SiO2/strained-Si0.75Ge0.25(110) (in-plane lattice constant of Si), O atom (bonded to 2 Si at 1.61 to 1.62 Å with an angle of 153°; 2.5 Å from the defect's centre; 4.9 Å into the amorphous SiO2 from the other interface) at an O vacancy (charge 0; 5.5 Å into the amorphous SiO2 from the interface) in a stack by hybrid DFT (HSE06) (remark: one small model of the interface) -> net charge on O from ground-state IAO population analysis -0.92 e